Formula & Space group & System & Functional & Remark & Result \\
\hline
cubic MnTe$_{2}$ (manganese ditelluride) & Pa-3 & +3% biaxial strain parallel to (110), zero out-of-plane strain & PBE & doubtful & strain energy 13.35 meV/atom \\
Pb3S2Se & Immm & -0.75% uniaxial strain along [100] & PBEsol & - & strain energy 0.290 meV/atom; uniaxial stress σ (positive in tension) -0.465 GPa \\
tetragonal LuBa$_{2}$Cu$_{3}$O$_{6}$ & P4/mmm & +2.4% [001] uniaxial strain & PW91 & - & strain energy 2.624 meV/atom; uniaxial stress σ (positive in tension) 2.266 GPa \\
monoclinic K$_{2}$PbSiTe$_{4}$ & C2/m & -1.5% equibiaxial strain in (001) & MACE-MPA-0 (machine-learned potential) & - & strain energy 2.380 meV/atom; mean in-plane normal stress in the tension-positive convention -0.765 GPa \\
alpha-bismuth(I) iodide & C2/m & +3.6% shear, axes [010] and [100] & r2SCAN+D3(BJ) & - & strain energy 2.236 meV/atom; tangential stress 0.485 GPa \\
NiAs-type chromium monoantimonide & - & -1% [11-20] uniaxial strain & PET-OMat-S (machine-learned potential) & - & strain energy 0.537 meV/atom; uniaxial stress σ (positive in tension) -0.856 GPa \\
trigonal Sn$_{3}$Si & P3m1 & -3% equibiaxial strain in (0001) & SCAN & - & strain energy 21.13 meV/atom; mean in-plane normal stress in the tension-positive convention -3.202 GPa \\
orthorhombic Zn$_{5}$SSe$_{3}$Te & Imm2 & -1.6% equibiaxial strain in (001) & PBE & - & strain energy 2.922 meV/atom; mean in-plane normal stress in the tension-positive convention -1.242 GPa \\
monoclinic SnPtS$_{2}$Se$_{2}$ & Pm & +1.2% [010] uniaxial strain & MACE-MPA-0+D3(BJ) (machine-learned potential) & - & strain energy 1.015 meV/atom; uniaxial stress σ (positive in tension) 1.241 GPa \\
chalcopyrite copper indium selenide & I-42d & -1% equibiaxial strain in (001) & PBEsol & - & strain energy 0.988 meV/atom; mean in-plane normal stress in the tension-positive convention -0.633 GPa \\
Ti2TaNi2PdGe3 & Amm2 & +0.75% biaxial strain in the (001) plane & PBEsol & - & strain energy 1.408 meV/atom; mean in-plane normal stress in the tension-positive convention 2.228 GPa \\
monoclinic GeSi$_{2}$N$_{4}$ & Cc & +0.5% [010] uniaxial strain & SevenNet-0+D3(BJ) (machine-learned potential) & - & strain energy 0.269 meV/atom; uniaxial stress σ (positive in tension) 1.684 GPa \\
orthorhombic ZrTi$_{9}$Ge$_{6}$ & Amm2 & +1.6% biaxial strain parallel to (010), zero out-of-plane strain & PET-OMat-S (machine-learned potential) & - & strain energy 6.931 meV/atom; mean in-plane normal stress in the tension-positive convention 4.030 GPa \\
rhombohedral InGaPAs & R3m & +1.5% equibiaxial strain in (0001) & PBE & - & strain energy 4.318 meV/atom; mean in-plane normal stress in the tension-positive convention 1.867 GPa \\
orthorhombic Ru$_{5}$Co$_{3}$Al$_{8}$ & Pmmm & +3.38% shear, axes [010] and [001] & PET-OMat-S (machine-learned potential) & - & strain energy 5.527 meV/atom; tangential stress 4.050 GPa \\
Y2VPO8 & I-4m2 & -3% biaxial strain in the (001) plane, other dimensions held & PBEsol & - & strain energy 24.62 meV/atom; mean in-plane normal stress in the tension-positive convention -10.98 GPa \\
tetragonal Si$_{2}$CGe & P-4m2 & +2% [110] uniaxial strain & LAK & - & strain energy 3.815 meV/atom; uniaxial stress σ (positive in tension) 4.088 GPa \\
cubic Sr$_{2}$ZnMoO$_{6}$ & Fm-3m & -2% equibiaxial strain in (110) & PET-MAD-S 1.6 (machine-learned potential) & - & strain energy 8.795 meV/atom; mean in-plane normal stress in the tension-positive convention -5.843 GPa \\
rocksalt columbium carbide & Fm-3m & +1.6% equibiaxial strain in (001) & PET-MAD-S 1.6 (machine-learned potential) & - & strain energy 9.350 meV/atom; mean in-plane normal stress in the tension-positive convention 8.421 GPa \\
TiSn2S2Se4 & P3m1 & +2% uniaxial strain along [11-20], other dimensions held & PBE+D3(BJ) & - & strain energy 2.898 meV/atom; uniaxial stress σ (positive in tension) 2.023 GPa \\
tetragonal Al$_{4}$PSbAs$_{2}$ & I-4 & +2.4% equibiaxial strain in (001) & PET-OMAD-S (machine-learned potential) & - & strain energy 8.009 meV/atom; mean in-plane normal stress in the tension-positive convention 2.202 GPa \\
In$_{3}$GaSe$_{3}$S & - & free-standing 2D crystal, under an in-plane biaxial strain of +0.75% & PBEsol & - & strain energy 0.869 meV/atom; avg. in-plane σ$_{2D}$ (tension > 0) 0.557 N/m \\
rock-salt TaC & Fm-3m & -3% uniaxial strain along [111] & PET-OMat-S (machine-learned potential) & - & strain energy 11.21 meV/atom; uniaxial stress σ (positive in tension) -10.90 GPa \\
Hf3Zr2Se10 & P-3m1 & +0.5% biaxial strain in the (0001) plane & PBE+D3(BJ) & - & strain energy 0.532 meV/atom; mean in-plane normal stress in the tension-positive convention 0.685 GPa \\
cubic La$_{4}$BiSb$_{3}$ & Pm-3m & -0.75% [001] uniaxial strain & PBE & - & strain energy 0.769 meV/atom; uniaxial stress σ (positive in tension) -0.874 GPa \\
L10 FeNi & P4/mmm & +2% biaxial strain in the (001) plane & PBEsol & doubtful & strain energy 6.894 meV/atom \\
cubic LiCuTi$_{4}$S$_{8}$ & F-43m & +2% [111] uniaxial strain, lateral dimensions fixed & PET-OMAD-S (machine-learned potential) & - & strain energy 2.708 meV/atom; uniaxial stress σ (positive in tension) 2.452 GPa \\
monoclinic Si$_{2}$GeO$_{6}$ & C2 & +2.25% equibiaxial strain in (001) & rigid-ion Morse (force field) & - & strain energy 3.009 meV/atom; mean in-plane normal stress in the tension-positive convention 1.514 GPa \\
trigonal In$_{2}$CrO$_{6}$ & P-31m & +3% [0001] uniaxial strain, lateral dimensions fixed & MACE-MPA-0+D3(BJ) (machine-learned potential) & - & strain energy 6.955 meV/atom; uniaxial stress σ (positive in tension) 6.054 GPa \\
rhombohedral YAl$_{3}$O$_{6}$ & R3 & +2.4% [0001] uniaxial strain & PET-OMAD-S (machine-learned potential) & - & strain energy 4.895 meV/atom; uniaxial stress σ (positive in tension) 6.728 GPa \\
Pb6OTe5 & C2/m & +2.4% biaxial strain in the (001) plane & PBE & - & strain energy 4.211 meV/atom; mean in-plane normal stress in the tension-positive convention 0.785 GPa \\
RhTe2 & Pnnm & +0.5% uniaxial strain along [010] & PET-OMat-S (machine-learned potential) & - & strain energy 0.180 meV/atom; uniaxial stress σ (positive in tension) 0.488 GPa \\